Simulation summary

With r²SCAN+D4, we obtain for wurtzite aluminum antimonide a density of 4.24 g cm⁻³ and an energy relative to the most stable decomposition products of 8 meV/atom. Experimentally, AlSb (F-43m) has a density of 4.26 g/cm³ (300 K).
With r²SCAN, we obtain for BiCd2O6P (space group Pnma, No. 62) a calculated band gap Eg of 3.30 eV.
With vdW-DF-cx, we obtain for a (0001) slab of SnHfO3 (space group R-3, No. 148) a valence band maximum below the vacuum level of 5.12 eV.
With HSE06, with the vacuum from r²SCAN, we obtain for a (100) slab of CdSrGeS4 (space group I-4, No. 82) a HSE06 ionisation potential (IP) of 6.76 eV and an EA (HSE06) of 3.88 eV.
With learned potential, on a structure that it relaxed and DFT didn't, we obtain for a (131) slab of Ga2NiNd (space group Cmmm, No. 65) an adsorption energy of atomic hydrogen with the structure optimized and evaluated by a machine-learning potential of -0.53 eV, an E_ads(CH3) from MLIP relaxation of 0.24 eV and a ΔE_H* − ΔE_CH3* (ML potential, structure optimized with the same potential) of -0.78 eV.
Calculations on +1.5%-strained Si with one Sn atom knocked off its site with VASP (LDA) yield a threshold energy for atomic displacement of 12.4 eV, an energy stored in the Frenkel pair of 6.86 eV, a return barrier of 0.718 eV and a pair relaxation volume of -9.58 Å³.
Calculations on Mg2SiS4 (space group Fd-3m) with HSE yield a calculated minimum direct band gap of 2.25 eV.
Calculations on a P atom occupying a S lattice site in LiRbS (space group P4/nmm, No. 129) with r²SCAN+rVV10, against HSE06's band edges yield a donor level below the CBM of 3.21 eV, a height of the impurity acceptor level above the valence-band edge of 1.91 eV and a depth ΔE of the deepest defect level from the closer of Ec and Ev of 1.91 eV.
Calculations on ilmenite CdSnO3 (space group R-3) with G0W0@r²SCAN yield a calculated Eg^QP (G₀W₀) of 3.14 eV. Measurements on it find a band gap of 3.07 eV (ilmenite).
With r²SCAN, we obtain for Ra2Rh5B4 (space group Fmmm) a density of 9.79 g cm⁻³, an energy relative to the most stable decomposition products of 44 meV/atom, a crystal binding energy relative to isolated atoms of 5.38 eV per atom and a density of states at the Fermi level of 0.44 per eV per atom.
With evGW0, we obtain for SrLi2O2 (space group P-3m1, No. 164) a calculated band gap Eg of 7.20 eV.
With r²SCAN, we obtain for GaNiY2 (space group Amm2, No. 38) a magnetic moment of 0.00 μB/atom.